Simulation summary

hydroxylated α-cristobalite SiO<sub>2</sub>(101) (single silanols, 4.9 OH/nm²), band of the Si-O stretch of OH bonded to Si (mixed with the motion of the slab's own bonds; bend of OH bonded to Si; the higher in wavenumber of 2 such; 6 modes per cell) at the reacting site before the step O-MoOCl3* + NH3 → O-MoOCl2(NH2)* + HCl (earlier: MoOCl4 binds at O-H and loses Cl as HCl), 1.6 nm² cell / rev-vdW-DF2 / mean length of the stretching bonds: 1.635 Å
(0001) face of beta-Si<sub>3</sub>N<sub>4</sub> carrying 6.0 NH<sub>2</sub> sites and 6.0 NH sites per nm², band of the free N-H stretch of hydrogen-bonded NH2 bonded to Hf and Si (one mode per cell) at the reacting site before the step N-HfCl2(NH2)* + NH3 → N-HfCl(NH2)2* + HCl (earlier: HfCl4 binds at N-H and loses Cl as HCl, then NH3 replaces the grafted group's Cl with NH2, releasing HCl), 1.5 nm² cell / GGA-PBEsol / mean length of the stretching bonds: 1.031 Å
bare Ru(0001), band of the antisymmetric Si-Cl stretch of Cl bonded to Ru and Si (one mode per cell) at the reacting site after the step SiCl4 → SiCl3* + Cl*, 1.0 nm² cell / rev-vdW-DF2 (remark: the product may have lower forms) / mean length of the stretching bonds: 2.201 Å
InGaZnO<sub>4</sub> (amorphous, surface OH: 6.9 nm⁻²), band of the C-C stretch of CH3 bonded to C (the lower in wavenumber of 2 such; 2 modes per cell) at the reacting site before the step O-SiH2(NEt2)* + H2O → O-SiH2(OH)* + HNEt2 (earlier: SiH2(NEt2)2 binds at O-H and loses NEt2 as HNEt2), 1.2 nm² cell / GGA-PBEsol (remark: one small patch, and a learned potential made the glass) / mean length of the stretching bonds: 1.519 Å
hydroxylated m-HfO<sub>2</sub>(-111) with 2.3 terminal and 2.3 bridging OH groups per nm², band of the Si-N stretch of N bonded to two C, Hf and Si (mixed with the symmetric Si-C stretch of CH3 bonded to Si; one mode per cell) at the reacting site after the step O-H* + SiMe2(NMe2)2 → O-SiMe2(NMe2)* + HNMe2, 1.3 nm² cell / rev-vdW-DF2 (remark: the product may have lower forms) / mean length of the stretching bonds: 1.833 Å
(2×1)-reconstructed Si(100) surface with each dimer capped by one OH and one H and all OH on the same side of the row, band of the Hf-O stretch of O bonded to Hf and Si (mixed with the motion of the slab's own bonds; Si-O stretch of O bonded to Hf and Si; one mode per cell) at the reacting site after the step O-H* + Hf(NEtMe)4 → O-Hf(NEtMe)3* + HNEtMe, 1.2 nm² cell / GGA-PBEsol (remark: the product may have lower forms) / mean length of the stretching bonds: 1.959 Å